{"formula": "KHS (010) surface", "sg": "#11", "case": "9.7 Å film", "xc": "DFT-PBEsol", "slab thickness between the outermost nuclei [angstrom]": 8.425, "shortest interatomic distance [angstrom]": 1.362}
{"formula": "CaNiGeH", "sg": "P4/nmm", "case": "(100) surface, 7.9 Å film", "xc": "DFT-PBEsol", "slab thickness between the outermost nuclei [angstrom]": 6.147, "shortest interatomic distance [angstrom]": 2.230}
{"formula": "cotunnite-type CaH2", "sg": "Pnma", "case": "(010) surface, 8.9 Å film", "xc": "DFT-r2SCAN", "slab thickness between the outermost nuclei [angstrom]": 7.893, "shortest interatomic distance [angstrom]": 2.138}
{"formula": "rock-salt LiCl (001) surface", "sg": "#225", "case": "10.1 Å film", "xc": "DFT-PBEsol", "slab thickness between the outermost nuclei [angstrom]": 7.747}